Computed values

(11-23) Mg3BeGa5 surface in P321 by r2SCAN meta-GGA -> surface energy γ 0.94 J/m^2